DFT results

PET-MAD-S 1.6 (machine-learned potential) predicts that Ge15Si (Pm) has a volume per atom of 23 A^3/atom.

DFT-PBE gives a sheet of Bi4SeTe5 (+1% uniaxial strain along a shortest lattice vector) a length of lattice vector a of 4.423 angstrom, a b-axis length of 7.566 angstrom, an average nearest-neighbor distance ⟨dNN⟩ of 3.054 angstrom, a thickness excluding van der Waals radii of 7.610 angstrom, a shortest Se nearest-neighbour distance of 2.868 angstrom and a longest Se–neighbour distance in the first coordination sphere of 2.923 angstrom.

PBE+D3(BJ) gives Hf2ZrS5Te (P3m1) an average DOS within approximately ±0.2 eV of the Fermi level of 0.164 states/eV per atom.

DFT-PBEsol predicts that TaSbO5 (I4mm) has a volume per atom of 19 A^3/atom.